Calculated properties

RPBE predicts that H at the coincidence interface of Mo(110) with TiN(001) (one solute atom per 0.84 nm², matched at 12:10 surface cells, rotated by 26.2°, TiN strained by -1.9% and -4.1%) (remark: the same calculation in r2SCAN missed its lab check; an idealized interface, with no sites tried inside the TiN; the fracture surfaces are metastable) has a Rice-Wang ΔW_sep per solute, solute retained on the cleaved TiN surface (< 0 embrittling) of 0.54 eV. DFT-PBEsol predicts that interfacial Zn in the Ru(0001)/β-Si3N4(0001) coincidence-lattice supercell (1.58 nm² of interface per solute atom, surface cell ratio 25:3, relative rotation 30°, residual Si3N4 strain 2.6% / 2.6%) (remark: the same calculation in r2SCAN missed its lab check; an idealized interface, with no sites tried inside the Si3N4) has a Δ(2γ_int) per solute atom in the Rice-Wang model, solute on the Ru fracture surface (negative = embrittling) of -0.28 eV. DFT (r2SCAN) gives interstitial O at the coincidence interface of Al-terminated θ-CuAl2(001) with Ti(0001) (Γ = 1/1.08 atoms/nm², 3:15 interface supercell, twisted by 15°, Ti lattice strained 0.1% and -3.6%) (remark: this method missed its lab check; an idealized interface, with no sites tried inside the Ti; the partner has distorted; the host has moments that may be an artifact; the interface was relaxed in a higher electronic state; the fracture surfaces are metastable; the conductor would break within itself first) a Δ(2γ_int) per solute atom in the Rice-Wang model, solute on the Ti fracture surface (negative = embrittling) of -1.08 eV and a segregation-induced change in ideal work of fracture per unit area, solute ending up on the Ti fracture surface of -0.16 J/m². DFT (r2SCAN) predicts that carbon solute at the Σ11[1-10](113) symmetrical tilt grain boundary in face-centered cubic copper (0.85 nm² per solute atom) (remark: only its sign was checked against measurements) has a ΔW_sep per solute atom (Rice-Wang), solute at the most stable site of either fracture surface, negative for embrittlement of -0.05 eV and a change in work of separation per unit area (solute at its most stable site on either fracture surface) of -0.01 J/m². r²SCAN+rVV10 gives Cl at the coincidence interface between Ir(111) and bilayer graphene (1 solute atom/0.83 nm², supercell matching 13:16 surface cells, rotation θ = 13.9°, ε(graphene) = -0.5%, -0.5%) (remark: the same calculation in r2SCAN missed its lab check; an idealized interface, with no sites tried inside the graphene) a per-solute change in Griffith work of fracture with the solute retained on the graphene surface (Rice-Wang theory, negative if embrittling) of 0.64 eV and a change in the work of separation per area (solute on the graphene fracture surface) of 0.12 J/m². DFT (r2SCAN) gives interstitial C at the coincidence interface of Si-terminated CoSi2(111) with bcc Ta(110) (Γ = 1/1.22 atoms/nm², 5:8 interface supercell, twisted by 24.7°, Ta lattice strained 0.5% and -1.5%) (remark: this method missed its lab check; an idealized interface, with no sites tried inside the Ta; the conductor would break within itself first) a Rice-Wang ΔW_sep per solute, solute retained on the cleaved CoSi2 surface (< 0 embrittling) of 2.25 eV and a solute-induced change in the work of separation per unit area, with the solute left on the CoSi2 fracture surface of 0.29 J/m². DFT (r2SCAN) predicts that F at the coincidence interface of Ru(0001) with Ti-terminated TiN(111) (one solute atom per 1.01 nm², matched at 16:13 surface cells, rotated by 13.9°, TiN strained by 0.3% and 0.3%) (remark: this method missed its lab check; an idealized interface, with no sites tried inside the TiN; the conductor would break within itself first) has a Rice-Wang ΔW_sep per solute, solute retained on the cleaved TiN surface (< 0 embrittling) of -3.72 eV and a solute-induced change in the work of separation per unit area, with the solute left on the TiN fracture surface of -0.59 J/m². DFT-PBEsol gives interstitial O at the coincidence interface of Al3Sc(111) with Ti-terminated TiN(111) (one solute atom per 0.87 nm², matched at 1:4 surface cells, rotated by 0°, TiN strained by -3.4% and -3.4%) (remark: the same calculation in r2SCAN missed its lab check; an idealized interface, with no sites tried inside the TiN; the conductor would break within itself first) a Rice-Wang ΔW_sep per solute, solute retained on the cleaved TiN surface (< 0 embrittling) of -2.03 eV. RPBE predicts that B on the Si site at the (131) twin boundary in C54 TiSi2 (Γ = 1/0.73 atoms/nm², orthorhombic axes labelled so that a < b < c) (remark: not checked against measurements) has a ΔW_sep per solute atom (Rice-Wang), solute at the most stable site of either fracture surface, negative for embrittlement of -0.14 eV. RPBE gives substitutional P on the Al site at the Σ3 (111)[1-10] symmetric tilt grain boundary of CsCl-type NiAl (0.57 nm² per solute atom) (remark: not checked against measurements) a ΔW_sep per solute atom (Rice-Wang), solute at the most stable site of either fracture surface, negative for embrittlement of -1.10 eV. DFT-PBEsol gives As replacing Si at the coincidence-lattice interface between Si-terminated CoSi2(111) and Ta-terminated TaN(0001) in the WC structure (0.86 nm² of interface per solute atom, surface cell ratio 7:12, relative rotation 10.9°, residual TaN strain -2.2% / -2.2%) (remark: the same calculation in r2SCAN missed its lab check; an idealized interface, with no sites tried inside the TaN; the conductor would break within itself first) a Rice-Wang ΔW_sep per solute, solute retained on the cleaved TaN surface (< 0 embrittling) of -0.94 eV. DFT (r2SCAN) predicts that P at the Mo(110)/Ru(0001) coincidence interface (Γ = 1/1.05 atoms/nm², 15:16 interface supercell, twisted by 24.7°, Ru lattice strained 3% and 0.9%) (remark: this method missed its lab check; an idealized interface, with no sites tried inside the Ru) has a Δ(2γ_int) per solute atom in the Rice-Wang model, solute on the Mo fracture surface (negative = embrittling) of -1.33 eV and a segregation-induced change in ideal work of fracture per unit area, solute ending up on the Mo fracture surface of -0.20 J/m². DFT (r2SCAN) predicts that P at the coincidence-lattice interface between Cu(111) and Si-terminated 3C-SiC(111) (0.72 nm² of interface per solute atom, surface cell ratio 13:9, relative rotation 13.9°, residual SiC strain -1.4% / -1.4%) (remark: this method missed its lab check; an idealized interface, with no sites tried inside the SiC; the conductor would break within itself first; includes a transfer of charge that parted faces wouldn't have) has a Rice-Wang ΔW_sep per solute, solute retained on the cleaved SiC surface (< 0 embrittling) of -1.37 eV and a solute-induced change in the work of separation per unit area, with the solute left on the SiC fracture surface of -0.31 J/m². DFT (r2SCAN) gives Cd at the Σ7 (321)[-111] symmetric tilt grain boundary in fcc Al (one solute atom per 1.19 nm²) (remark: only its sign was checked against measurements) a ΔW_sep per solute atom (Rice-Wang), solute at the most stable site of either fracture surface, negative for embrittlement of -0.40 eV and a change in work of separation per unit area (solute at its most stable site on either fracture surface) of -0.05 J/m². RPBE predicts that Ti on the Si site at the (112)[1-10] symmetric tilt grain boundary in C11b MoSi2 (0.82 nm² per solute atom) (remark: not checked against measurements) has a Rice-Wang strengthening energy per solute atom (positive = strengthening, negative = embrittling), solute left at its as-cleaved site of 0.69 eV. RPBE gives C interstitial at the (111) twin boundary in MnP-type NiSi (1.14 nm² per solute atom) (remark: not checked against measurements; the cut leaves faces that lie above the crystal's plain ones) a Rice-Wang strengthening energy per solute atom (positive = strengthening, negative = embrittling), solute left at its as-cleaved site of 0.60 eV. RPBE gives hcp Ru (11-22)[1-100] symmetric tilt grain boundary containing C (0.95 nm² per solute atom) (remark: only its sign in r2SCAN was checked against measurements) a ΔW_sep per solute atom (Rice-Wang), solute at the most stable site of either fracture surface, negative for embrittlement of -0.79 eV. RPBE gives Th-doped Σ9 (114)[1-10] symmetric tilt grain boundary of fcc Ir (1.25 nm² per solute atom) (remark: only its sign in r2SCAN was checked against measurements; the parted cell's thin grains changed as it relaxed) a ΔW_sep per solute atom (Rice-Wang), solute at the most stable site of either fracture surface, negative for embrittlement of -1.28 eV. DFT-PBEsol gives B20 CoSi(001)/TiN(111) CSL heterointerface (N-terminated TiN) with interstitial O (1.15 nm² of interface per solute atom, surface cell ratio 6:15, relative rotation 0°, residual TiN strain 1.5% / -2.4%) (remark: the same calculation in r2SCAN missed its lab check; an idealized interface, with no sites tried inside the TiN; the interface was relaxed in a higher electronic state) a Rice-Wang ΔW_sep per solute, solute retained on the cleaved CoSi surface (< 0 embrittling) of -1.05 eV. RPBE gives O at the coincidence interface of Mo(110) with O-terminated α-quartz SiO2(0001) (1.19 nm² of interface per solute atom, surface cell ratio 17:6, relative rotation 4.7°, residual SiO2 strain -0.9% / -4.3%) (remark: the same calculation in r2SCAN missed its lab check; an idealized interface, with no sites tried inside the SiO2; the partner has distorted; the conductor would break within itself first; the fracture surfaces are metastable; the bare oxygen-rich face may have a lower form) a Δ(2γ_int) per solute atom in the Rice-Wang model, solute on the Mo fracture surface (negative = embrittling) of -1.40 eV. RPBE predicts that interstitial F at the tetragonal MoSi2(110)/Si-terminated 3C-SiC(111) coincidence interface (0.71 nm² of interface per solute atom, surface cell ratio 4:9, relative rotation 0.1°, residual SiC strain -2% / -2.3%) (remark: the same calculation in r2SCAN missed its lab check; an idealized interface, with no sites tried inside the SiC) has a Rice-Wang ΔW_sep per solute, solute retained on the cleaved MoSi2 surface (< 0 embrittling) of -1.93 eV. DFT (r2SCAN) gives O at the coincidence interface of Al(111) with Ti-terminated TiN(111) (one solute atom per 0.90 nm², matched at 13:12 surface cells, rotated by 16.1°, TiN strained by -1.7% and -1.7%) (remark: this method missed its lab check; an idealized interface, with no sites tried inside the TiN; the fracture surfaces are metastable; the conductor would break within itself first) a Rice-Wang ΔW_sep per solute, solute retained on the cleaved TiN surface (< 0 embrittling) of -1.71 eV and a solute-induced change in the work of separation per unit area, with the solute left on the TiN fracture surface of -0.30 J/m². DFT (r2SCAN) gives C occupying an interfacial Si site in the coherent C54 TiSi2(001)/O-terminated α-quartz SiO2(0001) heterostructure (one solute per 0.59 nm² of interface, 1:1 surface-cell match, rotation angle 0.1°, SiO2 under -2.9% and -3.4% in-plane strain, a shortest, c longest) (remark: this method missed its lab check; an idealized interface, with no sites tried inside the SiO2; the host has moments that may be an artifact; the conductor would break within itself first; the fracture surfaces are metastable; the bare oxygen-rich face may have a lower form) a Rice-Wang ΔW_sep per solute, solute retained on the cleaved TiSi2 surface (< 0 embrittling) of -0.16 eV and a solute-induced change in the work of separation per unit area, with the solute left on the TiSi2 fracture surface of -0.04 J/m². DFT (r2SCAN) gives interstitial F at the coincidence interface of B20 CoSi(001) with O-terminated α-quartz SiO2(0001) (one solute atom per 1.54 nm², matched at 8:7 surface cells, rotated by 0°, SiO2 strained by 2.9% and 1.8%) (remark: this method missed its lab check; an idealized interface, with no sites tried inside the SiO2; the partner has distorted; may not be fully relaxed; the host has moments that may be an artifact; the interface was relaxed in a higher electronic state; the conductor would break within itself first; the fracture surfaces are metastable; the bare oxygen-rich face may have a lower form) a Rice-Wang ΔW_sep per solute, solute retained on the cleaved CoSi surface (< 0 embrittling) of -1.00 eV and a solute-induced change in the work of separation per unit area, with the solute left on the CoSi fracture surface of -0.10 J/m².